Simulation summary

[PET-OMAD-S (machine-learned potential)] PbAl2HfO6 [P4/mmm]: volume per atom = 10.1 A^3/atom
[DFT (r2SCAN)] orthorhombic Ga₄MnO₇ [Cmcm]: magnetic moment = 0.42 μB per atom